DFT results

HSEsol run on Al1 As2 In2 Sb1 (P3m1), Ge_Sb defect, 1 in 4 finished: calculated HOMO-LUMO gap = 0.000 eV
r²SCAN run on Mo2 Si6 W1 (C222) finished: calculated HOMO-LUMO gap = 0.041 eV
LDA run on C1 Si1 Sn1 (P3m1), Sb_Sn defect (4-fold site), 1 in 8 finished: calculated HOMO-LUMO gap = 0.000 eV
GFN1-xTB (tight binding) run on 15R-SiC, neutral V_C defect (site 1 of 5), 40-atom cell finished: calculated HOMO-LUMO gap = 0.000 eV
PBEsol run on O1 S1 Ti2 (Imm2), neutral V_S defect, 32-atom cell finished: calculated HOMO-LUMO gap = 0.015 eV
HSE06@PBE run on Au1 F4 Na1 (I4/mcm), neutral V_F defect, 24-atom cell finished: calculated HOMO-LUMO gap = 2.449 eV, total spin moment per cell = 1 Bohr magnetons, largest local magnetic moment (spin contribution) = 0.514 Bohr magnetons
PBEsol run on Al1 In2 P2 Sb1 (Imm2), neutral V_P defect (next to 2 Al and 2 In), 30-atom cell finished: calculated HOMO-LUMO gap = 0.000 eV
PBE+D3 run on As2 Ga2 In1 Sb1 (Cm), Si_Ga defect, under -1% of biaxial strain in the (001) plane (on the ordered crystal's own axes), 1 in 10 finished: calculated HOMO-LUMO gap = 0.000 eV
PBE run on Al3 As2 P1 (P3m1), neutral V_P defect, 24-atom cell (remark: doubtful: the moment doesn't fit the electron count, so bands are partly filled on this k-mesh) finished: calculated HOMO-LUMO gap = 0.000 eV
LDA run on Br1 Cr1 S1 (Pmmn) finished: calculated HOMO-LUMO gap = 0.000 eV
LDA (VWN) run on ε-FeSi (P2_13), Co_Fe defect, 25% Co (remark: doubtful: the moment doesn't fit the electron count, so bands are partly filled on this k-mesh) finished: calculated HOMO-LUMO gap = 0.000 eV
RPBE run on open-framework Si (Si24), P_Si defect (site 1 of 3), 1 in 36 finished: calculated HOMO-LUMO gap = 0.000 eV
PBEsol run on Al1 Sb1, Pb_Al defect, 25% Pb finished: calculated HOMO-LUMO gap = 0.000 eV
PBE0 run on TiGeO4 (C2/c), Nb substituting for Ti, 1 in 4 finished: calculated HOMO-LUMO gap = 0.000 eV, total spin moment per cell = 1 Bohr magnetons, largest local magnetic moment (spin contribution) = 0.457 Bohr magnetons
PBEsol run on Sn3Ge3N8 (R-3m), Cr substituting for Ge (4-fold site), 1 in 6 finished: calculated HOMO-LUMO gap = 0.000 eV
PBEsol run on Si2GeSn (P3m1), neutral H interstitial, 36-atom cell finished: calculated HOMO-LUMO gap = 0.000 eV
PBEsol run on Ga7AlP3As5 (Pm), Si substituting for Ga (site 4 of 7), 14.3% Si finished: calculated HOMO-LUMO gap = 0.000 eV
HSE06 run on ordered Ga0.5Al0.5N (P3m1), neutral V_Ga defect (site 1 of 2), 32-atom cell finished: calculated HOMO-LUMO gap = 1.111 eV, total spin moment per cell = 3 Bohr magnetons, largest local magnetic moment (spin contribution) = 0.552 Bohr magnetons
PBEsol run on ordered Sn0.0625Ge0.9375 (P3m1), neutral V_Ge defect (site 6 of 15), 48-atom cell finished: calculated HOMO-LUMO gap = 0.000 eV
PBEsol run on Al4 N1 P3 (P-43m), Ge_P defect, 1 in 12 (remark: doubtful: the moment doesn't fit the electron count, so bands are partly filled on this k-mesh) finished: calculated HOMO-LUMO gap = 0.000 eV
HSEsol run on Ge6 Si1 Sn5 (P3m1), As_Ge defect (site 5 of 6), 5.56% As (remark: doubtful: the moment doesn't fit the electron count, so bands are partly filled on this k-mesh) finished: calculated HOMO-LUMO gap = 0.000 eV, total spin moment per cell = 0.504 Bohr magnetons, largest local magnetic moment (spin contribution) = 0.028 Bohr magnetons
r²SCAN run on ordered Cd0.25Hg0.75Te (P-43m), Li_Cd defect, 1 in 4 finished: calculated HOMO-LUMO gap = 0.000 eV
PBE+D3(BJ) run on ordered Hf0.5Zr0.5S1.5Se0.5 (P3m1), Bi_Se defect, 1 in 4 finished: calculated HOMO-LUMO gap = 0.000 eV
LDA run on Al2 Ga1 Sb3 (P3m1), neutral V_Al defect (site 2 of 2), 24-atom cell finished: calculated HOMO-LUMO gap = 0.000 eV